Simulation summary

ordered Mg$_{0.5}$Zn$_{0.5}$Se in P3m1, #156, +0.8% (0001) biaxial strain by vdW-DF-cx → energy relative to the unstrained structure 0.910 meV/atom, ⟨σ$_{∥}$⟩ (tension positive) 0.710 GPa
rhombohedral SbI$_{3}$ in R$\bar{3}$, #148, +3% (0001) biaxial strain by DFT-LDA → calculated smallest direct gap 1.852 eV [experiment: unstrained SbI3 (R-3): band gap 2.3 eV]